Simulation summary

Sr2Sb2Te (I4/mmm), (101) surface, 4.2 Å film by MS0 -> calculated smallest direct gap 0.573 eV
N2TeZr2 (P-3m1, trigonal), neutral tellurium on the zirconium site, 30-atom cell, from the pure elements by DFT-LDA (remark: doubtful: it includes the strain energy of another functional's geometry) -> formation energy 6.72 eV
MgNY2 (P63/mmc, hexagonal), magnesium-site cadmium, 1 in 8 by r2SCAN+rVV10 (remark: doubtful: it includes the strain energy of another functional's geometry) -> substitution energy -0.35 eV
Al3Fe4Mn (P4/mmm, tetragonal), (110) slab, 6.0 Å film by r²SCAN -> density of states within about 0.2 eV of the Fermi level 0.639 states/eV per atom, spin polarisation near the Fermi level -42.59 %, largest spin moment on one atom 3.566 μB
AgLa2NiZn (P21/m, monoclinic), (010) slab, 4.5 Å film by r²SCAN -> surface energy 1.00 J/m2
BCo2 (I4/mcm, tetragonal), boron-site phosphorus, 12.5% P by GGA-PBEsol -> density of states within about 0.4 eV of the Fermi level 1.064 states/eV per atom, spin polarisation near the Fermi level -45.26 %, net spin moment of the cell 13.5 μB, largest spin moment on one atom 0.975 μB
Ge7Sb (R3m) by HSE (remark: doubtful: the cell is unstable against strain in DFT) -> bulk modulus 77 GPa
Sc8Te (P-62m, hexagonal), neutral scandium vacancy (11-fold site), 27-atom cell, Sc-rich by GGA-PBEsol -> formation energy 1.87 eV
Hf2SSe5Ta, neutral hafnium vacancy (next to 2 S and 4 Se) in a sheet, 27-atom cell by BEEF-vdW (remark: doubtful) -> density of states within about 0.4 eV of the Fermi level 0.268 states/eV per atom
B6CaW2 (Immm, orthorhombic), boron-site carbon (8-fold site), 1 in 18 by r²SCAN -> density of states within about 0.4 eV of the Fermi level 0.225 states/eV per atom
GeHf2 (I4/mcm, tetragonal), germanium-site arsenic, 1 in 8 by MS0 -> density of states within about 0.4 eV of the Fermi level 0.414 states/eV per atom
Mg2NF (Fd-3m) by HSE -> calculated band gap 2.19 eV
GeNb4Si3W2 (Amm2, orthorhombic) by r²SCAN -> mean distance from Ge to its 9 nearest neighbours 2.641 Å
AlGa3Li8Rh4 (P-43m, cubic), gallium-site cadmium, 1 in 6 by GGA-PBEsol -> substitution energy 1.01 eV
Mo5W7 (Cmmm, orthorhombic), neutral tungsten on the molybdenum site (site 2 of 3), 24-atom cell, Mo-rich by PET-OMat-S (machine-learned potential) -> formation energy 0.01 eV
Ag3SiTe4 (I-42m, tetragonal), tellurium-site selenium, 1 in 16 by PET-OMat-S (machine-learned potential) -> substitution energy -0.24 eV
TiMo2Si2C5 (R3m), neutral Mo vacancy (site 2 of 2), 40-atom cell by r²SCAN -> density of states within about 0.4 eV of the Fermi level 0.312 states/eV per atom
AlCaNi (Pbcm, orthorhombic), (010) slab, 15.0 Å film by HSE -> calculated band gap 0.00 eV
MgSc3Ru2 (P4/mmm), Ag substituting for Mg, 11.1% Ag by r2SCAN+SOC -> density of states within about 0.4 eV of the Fermi level 0.564 states/eV per atom
LT-GePtTi, platinum-site beryllium, 1 in 8 by WC (remark: doubtful: it includes the strain energy of another functional's geometry) -> substitution energy 3.52 eV
LiO2 (P21/c, monoclinic), neutral oxygen vacancy (3-fold site), 24-atom cell, O-rich by DFT-LDA (remark: doubtful: it includes the strain energy of another functional's geometry) -> formation energy 1.17 eV
Pd3Ni3AgAu2In6 (R3) by PET-OMat-S (machine-learned potential) -> formation energy -0.26 eV/atom
O4TiZr (P-421m, tetragonal), (100) slab, 4.7 Å film by MACE-MPA-0 (machine-learned potential) -> surface energy 0.69 J/m2
Ca3Se4Sn, (110)-oriented film, about 12 Å thick ({100} on the underlying cubic axes), with Zn for the outermost Ca by GGA-PBEsol (remark: doubtful) -> work function 5.32 eV